Calculated properties

With PET-OMat-S (machine-learned potential), we obtain for a freestanding sheet of TaNb3S8 (tantalum niobium sulfide) (remark: doubtful: the cell and its end members may not have kept one structure) an energy of mixing from TaS2 and NbS2 as such sheets of -3.612 meV/atom.
Calculations on a sheet of Ta3NbS8 with PBEsol (remark: doubtful: the cell and its end members may not have kept one structure) yield an energy of mixing from TaS2 and NbS2 as such sheets of -1.671 meV/atom.
Calculations on a freestanding sheet of TaNbS4 (tantalum niobium sulfide) with optB88-vdW (remark: doubtful: the cell and its end members may not have kept one structure) yield an energy of mixing from TaS2 and NbS2 as such sheets of -2.818 meV/atom.